First-principles data

| compound | system | functional | remark | result |
|---|---|---|---|---|
| ferroelectric o-phase (Pca21) Hf0.5Zr0.5O2 (001) layer between two grounded Mo (110) contacts | 8 cation planes thick, ordered alloy, bcc Mo strained to fit the film, single domain, polarization counted from cubic fluorite, with Ge in place of all the outermost cations at its top interface, polarized toward the top interface | RPBE on r²SCAN+rVV10 geometries | not checked against measurements; an interface reacted | change in electron barrier height at the top interface relative to the stoichiometric interface -0.41 eV |
| IrCl(CO)3 on Ir(111) with 15.5 preadsorbed Zn atoms per nm² | slab cell with a surface area of 1.03 nm² | rev-vdW-DF2 | it may split as it lands | nearest-neighbour Ir_ads–Zn_surf distance 2.78 Å; nearest-neighbour Cl_ads–Zn_surf distance 2.41 Å; d_max(Ir-C) within the adsorbate 1.93 Å; d_max(C-O) within the adsorbate 1.16 Å; Ir-Cl bond length of the adsorbed species 2.48 Å |